Calculated properties

| Formula | Space group | Case | Method | Remark | Net spin moment of the cell [μB] | Largest spin moment on one atom [μB] |
|---|---|---|---|---|---|---|
| W4S7Te | No. 156 | Ta replacing W (Ta(W)) (site 4 of 4), 1 of 12 replaced | PBEsol | doubtful | 0.090 | 0.023 |
| GeSiO4 | Cmmm | N substituting for O (next to 1 Ge and 2 Si), under +1% of biaxial strain in the (001) plane ({001} on the underlying tetragonal axes), 25% N | r2SCAN | - | 1 | 0.623 |
| Sc7AlN8 (scandium aluminum nitride) | No. 12 | neutral vacancy on the Sc sublattice (V(Sc)) (site 1 of 4), 32-atom supercell | PBEsol | doubtful | 0.286 | 0.057 |
| Zn3SSeTe | No. 156 | neutral vacancy on the Zn sublattice (V(Zn)) (next to 3 S and 1 Se), 36-atom supercell | PBE | doubtful: the moment doesn't fit the electron count, so bands are partly filled on this k-mesh | 0.686 | 0.084 |
| MgZnO2 (magnesium zinc oxide) | No. 115 | Fe replacing Zn (Fe(Zn)), 1 of 8 replaced | PBE | - | 4.074 | 3.520 |
| Cs3CuO (cesium copper oxide) | No. 194 | Cl replacing O (Cl(O)), 1 of 6 replaced | PBEsol | doubtful | 0.172 | 0.004 |
| GeSe2 | No. 164 | Cr replacing Ge (Cr(Ge)), 1 of 9 replaced | rev-vdW-DF2 | - | 2.388 | 2.417 |
| In6P3SbAs2 | No. 157 | O replacing P (O(P)), 1 of 9 replaced | PBE | doubtful | 0.000 | 0.000 |
| Al6P5N | P31m | neutral Al vacancy (site 1 of 3), 36-atom cell | rSCAN | doubtful: the moment doesn't fit the electron count, so bands are partly filled on this k-mesh | 2.742 | 0.301 |
| 2H-WSe2 | - | neutral vacancy on the W sublattice (V(W)), 24-atom supercell | PBE+D3(BJ) | doubtful: the moment doesn't fit the electron count, so bands are partly filled on this k-mesh | 0.750 | 0.096 |
| RbKBrI | P4/mmm | neutral Br vacancy, 32-atom cell | PBEsol | doubtful: the moment doesn't fit the electron count, so bands are partly filled on this k-mesh | 0.750 | 0.152 |
| Ge5SiN8 | No. 6 | neutral vacancy on the N sublattice (V(N)) (site 1 of 8), 28-atom supercell | LDA | doubtful | 0.211 | 0.060 |